Q: What does HSE06 hybrid DFT give for Ti_Zr in amorphous Zr16.67Si16.67O66.67 (mean over sites) (remark: this method missed its lab check; a learned potential made the glass)?
A: The vertical level above valence band (charge +1 to 0) is 2.48 eV, the vertical level below conduction band (charge +1 to 0) is 3.13 eV, the vertical level above valence band (charge 0 to -1) is 5.51 eV, the vertical level below conduction band (charge 0 to -1) is 0.05 eV, the vertical level above valence band (charge -1 to 0) is 3.10 eV and the vertical level below conduction band (charge -1 to 0) is 2.47 eV.